Simulation summary

crystal, symmetry, case, experiment, theory, remark, result
LiMgPdSn-type CoFeCrGe(1 1 0) surface, -, 6.0 Å thick film, -, SevenNet-0 (machine-learned potential), -, surface energy σ 1.8 J/m²
HgCd3S2Te2(11-20) surface, "P3m1, no. 156", 4.4 Å thick film, -, BEEF-vdW, doubtful: it includes the strain energy of another functional's geometry, surface energy σ 0.2 J/m²
NaAgF4, Fmmm, "K substituting for Na, 1 in 4", -, LDA, -, calculated maximum bandgap in the neighbourhood of the Fermi energy 3.686 eV; calculated energy gap between occupied and unoccupied states 1.455 eV
CuPt6Zr, "P4/mmm, no. 123", "neutral platinum antisite on the zirconium site (Pt_Zr), 32-atom simulation cell", -, HISS, -, DOS near E_F (about ±0.4 eV) 0.633 states/eV per atom
FeHfGe(0 0 1) surface, "I4/mmm, no. 139", 19.7 Å thick film, -, BEEF-vdW, -, E_vac − E_F 3.7 eV
Co5Si(1 1 0) surface, "P4/mmm, no. 123", 7.3 Å thick film, -, r2SCAN, -, E_vac − E_F 4.6 eV
Ni3Sn7, Im-3m, "neutral Sn-on-Ni antisite, 40-atom cell, Sn-rich", -, HSE06, doubtful: it includes the strain energy of another functional's geometry, energy of formation 1.6 eV
MgHgPb2P4, I-4, -, -, PET-OMAD-S+D3(BJ) (machine-learned potential), -, average volume per atom 25 Å³/atom
TiTl2Cl2Br4, "C2/m, no. 12", -, -, vdW-DF2, -, calculated direct band gap 1.453 eV
Sc2Pt9Zn, P4/mmm, "neutral Sc vacancy, 24-atom cell", -, r2SCAN, -, DOS near E_F (about ±0.4 eV) 0.762 states/eV per atom
Np(1 0 0) surface, "P4/nmm, no. 129", 4.6 Å thick film, "bulk Np (β, P4/nmm): band gap = 0 eV (metallic, no gap)", HSE06, -, calculated energy band gap 0.0 eV
ordered In0.5Al0.5Se, "I4/mcm, no. 140", "tellurium-on-selenium substitution (Te_Se), 1 out of 16", -, PBEsol, -, substitutional energy 0.8 eV
Al7Ni3CoRh3, "P1, no. 1", -, -, r2SCAN, -, DOS near E_F (about ±0.4 eV) 0.486 states/eV per atom
Al7Cu, "Cm, no. 8", "indium-on-aluminum substitution (In_Al) (next to 8 Al and 4 Cu), 1 out of 42", -, HSE06, -, DOS near E_F (about ±0.4 eV) 0.303 states/eV per atom
FeTa5(1 0 1) surface, "P4/mmm, no. 123", 12.1 Å thick film, -, r2SCAN, -, average nearest-neighbor distance 2.695 angstrom; film thickness t from the outermost nuclear positions 10.88 angstrom; shortest interatomic distance 2.496 angstrom
Cu2Ni3Co, "P3m1, no. 156", -, -, HSE06, -, DOS near E_F (about ±0.2 eV) 0.282 states/eV per atom; spin polarization near the Fermi level -25.64 %
CsVCl6, C2/m, "(010) surface, 13.8 Å film", -, HSE06, -, calculated energy band gap 2.0 eV
RhBa2(1 0 0) surface, "P4_2/mnm, no. 136", 10.7 Å thick film, -, r2SCAN+SOC, -, DOS near E_F (about ±0.2 eV) 0.899 states/eV per atom
ordered CdS0.6Se0.4, "Cm, no. 8", "arsenic-on-sulfur substitution (As_S) (site 1 of 2), 1 out of 9", -, MACE-MPA-0 (machine-learned potential), -, substitutional energy 1.4 eV
Al3In3P4As2, "P3m1, no. 156", "nitrogen-on-phosphorus substitution (N_P) (site 4 of 4), 1 out of 12", -, r2SCAN+D3(BJ), doubtful: it includes the strain energy of another functional's geometry, substitutional energy 0.3 eV
Au3Pd2La2(0 0 1) surface, "C2/m, no. 12", 6.7 Å thick film, -, LDA, doubtful, DOS near E_F (about ±0.2 eV) 0.804 states/eV per atom
NiSrTeO6(11-20) surface, "P312, no. 149", 5.0 Å thick film, -, HISS, -, calculated energy band gap 4.1 eV
Zn2AgSc(1 1 0) surface, "Fm-3m, no. 225", 13.5 Å thick film, -, HSE06, -, DOS near E_F (about ±0.2 eV) 0.268 states/eV per atom
SrYSe2F, P4/nmm, "(100) surface, 8.1 Å film", -, r2SCAN, -, ionization potential 4.6 eV
Y2ScIrGa3SnGe, Pm, -, -, r2SCAN, -, formation energy -0.8 eV atom⁻¹
Nb4O5, P42/nmc, "(001) surface, 9.6 Å film", -, BLYP, doubtful, E_vac − E_F 3.5 eV
Al2GaAu3, "P2_1/m, no. 11", -, -, SCAN+rVV10, -, DOS near E_F (about ±0.4 eV) 0.258 states/eV per atom
orthorhombic TaLaO4, -, "barium-on-lanthanum substitution (Ba_La), 1 out of 4", -, r2SCAN, -, substitutional energy 4.1 eV
PtS2, "R-3m, no. 166", "2D form, 2 ML", -, SCAN, -, E_vac − E_CBM 4.6 eV
CuAgBaSb2, -, "slab cut parallel to the (100) plane, ~7 Å thick, indexed on the ordered crystal's axes, outermost Cu replaced by Co", -, HISS, doubtful, E_vac − E_F 4.0 eV
GaAlBAs3, Imm2, "(100) surface, 3.8 Å film", -, HSE06, -, E_vac − E_CBM 3.5 eV
PtV2Se6, C2/m, "neutral V interstitial, 27-atom cell, from the pure elements", -, HSE06+D3(BJ), doubtful: it includes the strain energy of another functional's geometry, energy of formation -3.1 eV